{"compound": "bare AlN(10-10)", "system": "surface Al atom (bonded to 3 N, and to C of the adsorbate; 0.1 Å above the adsorbate-free surface's top heavy atom) beside reacted AlMe2(OiPr) (split into C4H10AlO (on Al and N) and CH3 (on Al)), coverage 0.59 per nm²", "method": "r2SCAN+rVV10", "remark": "other products may be lower", "shortest bond length Al-N [Å]": 1.90, "longest bond length Al-N [Å]": 1.92, "bond length Al-C (to the adsorbate) [Å]": 1.98}